First-principles data

[r2SCAN+rVV10] PtBa5Se4 [I4/mmm]: phonon cut-off frequency ν_max = 170 cm⁻¹, zone-center wavenumber νLO of the highest longitudinal mode = 170 cm⁻¹, centroid of the phonon DOS = 93 cm⁻¹, ΘD from the first moment of the phonon DOS = 178 K, largest phonon band gap = 0 cm⁻¹, E_ZPE = 17.2 meV/atom